First-principles data

compound, space group, method, result
Pt3SeS2, No. 15, r2SCAN, net magnetic moment μ 0.00 μB per atom
Rb3Y2ScSe6, No. 12, r2SCAN, density 4.44 g/cm³; energy above the convex hull of competing phases 6 meV per atom; crystal binding energy relative to isolated atoms 4.44 eV atom⁻¹